Simulation summary

With r2SCAN, we obtain for a Sb atom occupying a Ti lattice site (SbTi) in Ti₂Rh in I4/mmm (25% Sb) a lattice parameter along the a axis of 2.969 Å, a lattice parameter c of 10.84 Å, an average distance from the dopant site to its 14 nearest neighbors of 2.965 Å and a lattice volume change on a per-atom basis of 4.523 %. With PBEsol, we obtain for neutral Ir on the Ru site (IrRu) in NbMnRuIr in F-43m (32-atom cell) a N(E) within ~0.4 eV of EF of 0.499 states/eV per atom, a degree of spin polarisation around EF of 7.76 %, a net spin magnetic moment per cell of 38.2 Bohr magnetons and a highest spin magnetic moment among all atomic sites of 3.708 Bohr magnetons. Calculations on VCoSi in R-3m with GAM (remark: doubtful: it includes the strain energy of another functional's geometry) yield a ΔEf of 0.09 eV/atom. Calculations on the (10-10) facet of Ca₃Au₂AgIn₃ in P-62m (20.5 Å film) with PBEsol (remark: doubtful) yield a N(E) within ~0.2 eV of EF of 0.479 states/eV per atom.